We ran r2SCAN on r2SCAN+rVV10 geometries on a surface W atom (bonded to 2 H and 10 W, and to S of the adsorbate; 0.1 Å above the adsorbate-free surface's top heavy atom) beside reacted H2S (split into S (on W) and 2 × H (on W)) on bare W(110) surface (coverage 0.88 per nm²) (remark: other products may be lower) and found that its Bader charge on W in the ground state is 0.45 e and its final-state partial charge on W from Bader analysis, including the charge of the core hole is -0.12 e.